Calculated properties

AM05 gives Ca2Hf3ZrIr4 [C222] (remark: doubtful: it includes the strain energy of another functional's geometry) an energy of mixing from CaHf2Ir2 and CaZr2Ir2 in the I4/mmm structure of 0.741 meV/atom.